Relaxed structures from a DFT study of a vacancy of O next to interstitial H in GeO2 (P3121)

They can include metastable forms, forms that only their symmetry keeps from distorting, and reference structures, such as a clean host or a free molecule. Many lattices were held, and may come from another functional. Learned potentials proposed many of the starting structures, and made any amorphous part.

A supercell with the defect (24 Ge, 1 H and 47 O atoms, charge +1), relaxed in r2SCAN:
72
Lattice="0 -8.6383 -5.6746 0 8.6383 -5.6746 9.9746 0 5.6746" pbc="T T T"
Ge 2.33 -0.02 -9.481
O 1.262 -1.297 -8.946
O 0.764 -3.921 -8.101
O 3.25 0.384 -8.052
Ge 1.355 -2.364 -7.563
Ge 3.868 1.936 -7.542
O 0.522 1.77 -7.153
O 5.525 1.683 -7.058
O 2.955 -2.801 -6.928
H 2.908 -4.652 -6.588
O 0.535 -1.669 -6.184
O 5.482 -1.703 -6.188
O 0.539 6.947 -6.151
O 3.026 2.566 -6.128
Ge 1.319 -6.217 -5.757
Ge 6.375 2.329 -5.676
Ge 1.324 2.394 -5.735
Ge 3.855 -1.971 -5.631
O 0.759 -4.677 -5.189
O 3.21 -0.412 -5.196
O 8.195 -0.384 -5.151
O 0.742 3.947 -5.189
O 5.716 3.856 -5.135
O 1.418 -7.287 -4.406
O 1.13 1.317 -4.367
O 8.683 -2.982 -4.286
O 6.163 1.301 -4.262
O 3.719 -3.007 -4.227
O 3.676 5.468 -4.219
Ge 7.2 -0.023 -3.754
Ge 2.221 0.067 -3.829
Ge 4.757 -4.328 -3.739
Ge 4.763 4.186 -3.703
O 3.708 -5.641 -3.256
O 8.7 3.024 -3.335
O 6.161 -1.32 -3.221
O 1.276 -1.242 -3.197
O 3.244 0.736 -2.563
O 5.795 -3.977 -2.381
O 0.76 -3.888 -2.413
O 8.203 0.42 -2.39
O 5.772 4.716 -2.363
Ge 4.06 2.243 -2.279
Ge 1.395 -2.358 -1.853
Ge 6.38 -2.414 -1.865
Ge 8.822 1.983 -1.929
Ge 6.36 6.294 -1.891
O 8.055 -2.604 -1.411
O 0.519 1.707 -1.442
O 8.016 6.072 -1.393
O 3.037 -2.668 -1.34
O 5.434 1.717 -1.344
O 2.916 2.991 -0.875
O 8.025 -6.058 -0.508
O 7.989 2.662 -0.544
O 5.557 -1.861 -0.423
Ge 8.85 -1.912 -0.013
Ge 6.346 2.401 -0.011
Ge 8.849 6.719 0.003
Ge 3.9 -2.089 0.071
O 3.336 -0.503 0.534
O 8.194 -0.373 0.474
O 5.665 3.932 0.484
O 8.707 -2.963 1.381
O 6.195 1.343 1.374
Ge 9.729 -4.278 1.887
Ge 7.202 0.005 1.867
Ge 9.711 4.335 1.871
O 6.164 -1.297 2.395
O 8.673 3.026 2.377
O 8.214 0.388 3.25
Ge 8.821 1.941 3.739

A supercell with the defect (24 Ge, 1 H and 47 O atoms, charge +1), relaxed in HSE06:
72
Lattice="0 -8.6383 -5.6746 0 8.6383 -5.6746 9.9746 0 5.6746" pbc="T T T"
Ge 2.348 -0.025 -9.484
O 1.287 -1.284 -8.93
O 0.759 -3.894 -8.114
O 3.256 0.405 -8.071
Ge 1.351 -2.355 -7.564
Ge 3.863 1.941 -7.54
O 0.498 1.787 -7.143
O 5.503 1.69 -7.039
O 2.932 -2.796 -6.913
H 2.881 -4.656 -6.605
O 0.514 -1.675 -6.203
O 5.457 -1.718 -6.207
O 0.515 6.935 -6.17
O 3.003 2.552 -6.144
Ge 1.315 -6.226 -5.759
Ge 6.368 2.314 -5.669
Ge 1.316 2.384 -5.737
Ge 3.849 -1.983 -5.631
O 0.761 -4.707 -5.169
O 3.209 -0.439 -5.183
O 0.744 3.919 -5.166
O 8.191 -0.415 -5.137
O 5.714 3.823 -5.112
O 1.456 -7.306 -4.437
O 1.135 1.289 -4.395
O 8.7 -3 -4.306
O 6.178 1.279 -4.273
O 3.74 -3.022 -4.242
O 3.68 5.432 -4.24
Ge 7.207 -0.032 -3.754
Ge 2.226 0.066 -3.836
Ge 4.766 -4.332 -3.738
Ge 4.766 4.178 -3.699
O 8.712 3.038 -3.318
O 3.727 -5.629 -3.236
O 6.178 -1.311 -3.197
O 1.301 -1.229 -3.178
O 3.239 0.766 -2.595
O 5.801 -3.96 -2.4
O 0.758 -3.865 -2.429
O 8.208 0.436 -2.411
O 5.761 4.732 -2.375
Ge 4.054 2.25 -2.277
Ge 8.812 -6.691 -1.932
Ge 1.39 -2.353 -1.854
Ge 6.376 -2.415 -1.861
Ge 8.812 1.986 -1.932
Ge 6.351 6.294 -1.89
O 8.035 -2.597 -1.396
O 0.495 1.718 -1.426
O 7.991 6.075 -1.378
O 3.013 -2.668 -1.325
O 5.405 1.729 -1.329
O 2.889 2.992 -0.9
O 7.961 2.64 -0.562
O 8 -6.076 -0.518
O 5.534 -1.894 -0.433
Ge 8.847 -1.92 -0.014
Ge 6.336 2.386 -0.009
Ge 8.843 6.706 0
Ge 3.891 -2.114 0.071
O 8.191 -0.4 0.49
O 5.667 3.903 0.501
O 3.346 -0.541 0.553
O 8.729 -2.977 1.362
O 6.209 1.321 1.358
Ge 9.735 -4.28 1.888
Ge 7.208 -0.001 1.869
Ge 9.716 4.333 1.873
O 6.184 -1.294 2.409
O 8.689 3.037 2.397
O 8.211 0.41 3.235

A supercell with the defect (24 Ge, 1 H and 47 O atoms, charge +1), relaxed in PBEsol:
72
Lattice="0 -8.6383 -5.6746 0 8.6383 -5.6746 9.9746 0 5.6746" pbc="T T T"
Ge 2.338 -0.016 -9.487
O 1.273 -1.309 -8.96
O 0.757 -3.93 -8.093
O 3.25 0.37 -8.043
Ge 1.353 -2.368 -7.563
Ge 3.871 1.928 -7.535
O 0.53 1.774 -7.169
O 5.536 1.664 -7.06
O 2.946 -2.858 -6.909
H 2.895 -4.59 -6.629
O 0.544 -1.653 -6.182
O 5.481 -1.704 -6.184
O 3.036 2.563 -6.112
O 0.546 6.962 -6.143
Ge 1.328 -6.2 -5.763
Ge 6.377 2.327 -5.673
Ge 1.322 2.395 -5.739
Ge 3.855 -1.992 -5.621
O 0.759 -4.657 -5.196
O 3.207 -0.42 -5.216
O 8.187 -0.372 -5.164
O 5.712 3.866 -5.153
O 0.747 3.959 -5.198
O 1.426 -7.27 -4.402
O 1.118 1.315 -4.366
O 8.676 -2.974 -4.281
O 3.719 -3.007 -4.198
O 6.157 1.313 -4.243
O 3.67 5.476 -4.209
Ge 7.201 -0.023 -3.752
Ge 2.226 0.068 -3.838
Ge 4.766 -4.336 -3.729
Ge 4.765 4.189 -3.711
O 3.708 -5.651 -3.257
O 8.689 3.028 -3.346
O 6.151 -1.323 -3.228
O 1.27 -1.243 -3.209
O 3.253 0.732 -2.565
O 5.809 -3.991 -2.368
O 0.759 -3.892 -2.399
O 8.21 0.411 -2.384
O 5.775 4.704 -2.357
Ge 4.064 2.249 -2.28
Ge 1.396 -2.351 -1.852
Ge 6.383 -2.413 -1.863
Ge 8.819 1.987 -1.933
Ge 6.359 6.293 -1.893
O 8.066 -2.602 -1.422
O 0.529 1.711 -1.449
O 8.024 6.067 -1.405
O 3.044 -2.673 -1.349
O 5.433 1.701 -1.34
O 2.919 3.029 -0.886
O 8.032 -6.048 -0.498
O 7.996 2.67 -0.538
O 5.568 -1.859 -0.412
Ge 8.852 -1.906 -0.014
Ge 6.347 2.401 -0.009
Ge 8.848 6.723 -0.001
Ge 3.901 -2.088 0.069
O 3.343 -0.489 0.517
O 8.197 -0.358 0.466
O 5.67 3.943 0.479
O 8.7 -2.95 1.391
O 6.193 1.351 1.389
Ge 9.729 -4.271 1.89
Ge 7.209 0.008 1.872
Ge 9.708 4.336 1.866
O 6.158 -1.297 2.388
O 8.663 3.023 2.364
O 8.222 0.382 3.264
Ge 8.823 1.948 3.741

A supercell with the defect (24 Ge, 1 H and 47 O atoms, charge +1), relaxed in RPBE:
72
Lattice="0 -8.6383 -5.6746 0 8.6383 -5.6746 9.9746 0 5.6746" pbc="T T T"
Ge 2.312 -0.008 -9.481
O 1.222 -1.302 -8.972
O 0.769 -3.946 -8.082
O 3.255 0.35 -8.03
Ge 1.361 -2.362 -7.564
Ge 3.88 1.926 -7.538
O 0.561 1.747 -7.161
O 5.558 1.651 -7.07
O 2.991 -2.806 -6.955
H 2.94 -4.653 -6.59
O 5.522 -1.676 -6.157
O 0.564 -1.632 -6.164
O 3.068 2.601 -6.099
O 0.567 6.994 -6.138
Ge 1.321 -6.203 -5.748
Ge 6.387 2.347 -5.674
Ge 1.341 2.423 -5.731
Ge 3.869 -1.955 -5.628
O 0.763 -4.632 -5.208
O 3.225 -0.368 -5.218
O 8.198 -0.334 -5.176
O 5.728 3.906 -5.163
O 0.756 4.004 -5.21
O 1.356 -7.262 -4.361
O 8.648 -2.958 -4.271
O 1.126 1.364 -4.326
O 3.683 -2.993 -4.207
O 6.134 1.329 -4.232
O 3.633 5.488 -4.212
Ge 7.194 -0.017 -3.75
Ge 2.216 0.071 -3.829
Ge 4.747 -4.326 -3.737
Ge 4.748 4.196 -3.719
O 3.678 -5.656 -3.276
O 8.67 3.016 -3.348
O 6.122 -1.32 -3.236
O 1.224 -1.247 -3.236
O 3.27 0.671 -2.527
O 5.802 -4.006 -2.36
O 0.772 -3.916 -2.391
O 8.229 0.381 -2.372
Ge 4.095 2.205 -2.295
O 5.772 4.685 -2.348
Ge 6.384 -2.414 -1.862
Ge 1.398 -2.35 -1.861
Ge 8.837 1.973 -1.924
Ge 6.367 6.286 -1.888
O 0.552 1.685 -1.455
O 3.068 -2.658 -1.376
O 8.081 -2.62 -1.427
O 8.049 6.049 -1.417
O 5.479 1.663 -1.348
O 2.961 2.988 -0.841
O 8.057 -6.02 -0.491
O 8.027 2.691 -0.521
O 5.584 -1.818 -0.401
Ge 8.857 -1.894 -0.011
Ge 6.36 2.412 -0.004
Ge 8.856 6.742 -0.002
Ge 3.9 -2.054 0.065
O 3.334 -0.439 0.502
O 8.204 -0.327 0.46
O 5.678 3.972 0.467
O 8.667 -2.944 1.403
O 6.167 1.365 1.408
Ge 9.716 -4.269 1.892
Ge 7.195 0.009 1.876
Ge 9.7 4.347 1.868
O 6.125 -1.3 2.383
O 8.642 3.021 2.354
O 8.231 0.355 3.275
Ge 8.833 1.94 3.739
